Calculated properties

Within MS2, the neutral point defect V_O (site 1 of 5) in Li2Mo2O10U in P-1 (30 atoms per supercell, pure elements as reference) (remark: doubtful: it includes the strain energy of another functional's geometry) is found to have an E_f of 4.97 eV.

Within r2SCAN+D3(BJ), the neutral point defect Ca_i in BBiCaS4 in P-1 (28 atoms per supercell, pure elements as reference) is found to have an E_f of -1.91 eV.

Within PBEsol, the neutral point defect Cu_Rh (site 2 of 5) in AlCuRh14 in P4/mmm (32 atoms per supercell, pure elements as reference) is found to have an E_f of 0.60 eV.

Within r2SCAN, a neutral La interstitial in LaNiGe in P4/nmm (24-atom cell, from the pure elements) is found to have an E_f of 2.41 eV.

The neutral point defect Ir_Y in Ge6Ir7Y4 in Im-3m (34 atoms per supercell, pure elements as reference) was studied in HSE06 (remark: doubtful: it includes the strain energy of another functional's geometry), where its E_f equals 4.73 eV.

Within r2SCAN, the neutral point defect B_i in TaW7 in R-3m (32-atom simulation cell, W-rich chemical potentials) is found to have an E_f of 2.10 eV.

The neutral point defect Zn_Au (next to 1 Au and 11 Zn) in Au3Zn13 in Amm2 (32-atom simulation cell, Au-rich chemical potentials) was studied in r2SCAN+SOC (remark: doubtful), where its E_f equals 0.82 eV.

Within SevenNet-0+D3(BJ) (machine-learned potential), the neutral point defect V_F (6-fold site) in F5Rb4Tl in I4 (40 atoms per supercell, pure elements as reference) is found to have an E_f of 4.05 eV.

The neutral point defect S_Te (next to 3 Hf) in HfS3SnTe in Cm (24 atoms per supercell, pure elements as reference) was studied in optB86b-vdW (remark: doubtful: it includes the strain energy of another functional's geometry), where its E_f equals -1.27 eV.

Within PBEsol, the neutral point defect V_Ge (site 8 of 8) in Ge2Sn in Pmm2 (24-atom simulation cell, Sn-rich chemical potentials) is found to have an E_f of 1.29 eV.

The neutral point defect V_Zn (site 4 of 8) in S3Se3Te2Zn8 in P3m1 (48 atoms per supercell, pure elements as reference) was studied in PBEsol, where its E_f equals 2.77 eV.

The neutral point defect V_Sc (site 4 of 4) in Al2InN7Sc4 in Cm (42 atoms per supercell, pure elements as reference) was studied in HSE06, where its E_f equals 10.49 eV.

The neutral point defect V_As (site 7 of 8) in As8Ga5In3 in P1 (32 atoms per supercell, pure elements as reference) was studied in PBEsol, where its E_f equals 3.06 eV.

Within r2SCAN+SOC, the neutral point defect V_Zr (next to 4 In and 8 Zr) in HfInZr6 in P4/mmm (32 atoms per supercell, pure elements as reference) (remark: doubtful: it includes the strain energy of another functional's geometry) is found to have an E_f of 1.76 eV.

Within LDA, the neutral point defect V_Sn in Ba3BiO9Sn2 in P-3m1 (30 atoms per supercell, pure elements as reference) (remark: doubtful: it includes the strain energy of another functional's geometry) is found to have an E_f of 9.61 eV.

The neutral point defect V_S (site 2 of 3) in PtS7Sn3Te in R3m (24 atoms per supercell, pure elements as reference) was studied in PBEsol, where its E_f equals 1.42 eV.

Within LDA, the neutral point defect Ni_Ge in GeNi2Sr in P63/mmc (32 atoms per supercell, pure elements as reference) (remark: doubtful: it includes the strain energy of another functional's geometry) is found to have an E_f of 1.78 eV.

Within r2SCAN+D4, the neutral point defect V_Te (site 1 of 4) in In8SSe3Te4 in Pm (32 atoms per supercell, pure elements as reference) (remark: doubtful: it includes the strain energy of another functional's geometry) is found to have an E_f of 2.10 eV.

The neutral point defect V_F (site 2 of 2) in a sheet of F2ORe (32 atoms per supercell, pure elements as reference) was studied in r2SCAN (remark: doubtful), where its E_f equals 3.93 eV.

The neutral point defect Cr_Pd (site 4 of 5) in CrPd14Te in P4/mmm (32 atoms per supercell, pure elements as reference) was studied in PET-OMat-S (machine-learned potential), where its E_f equals -0.07 eV.

The neutral point defect V_Sn in MgS4SnTl2 in I-42m (32 atoms per supercell, pure elements as reference) was studied in r2SCAN+rVV10 (remark: doubtful: the cell's symmetry or starting geometry may have kept it from a lower structure), where its E_f equals 6.06 eV.

Within r2SCAN, the neutral point defect V_Cu in CuIn2 in I41/acd (24-atom simulation cell, In-rich chemical potentials) is found to have an E_f of 0.19 eV.

The neutral point defect N_i in Ge3SbTe4Y8 in R-3m (32 atoms per supercell, pure elements as reference) was studied in LDA (remark: doubtful: it includes the strain energy of another functional's geometry), where its E_f equals -1.16 eV.

The neutral point defect Rb_i in I6MnRb2 in Fm-3m (36 atoms per supercell, pure elements as reference) was studied in PBEsol, where its E_f equals -1.70 eV.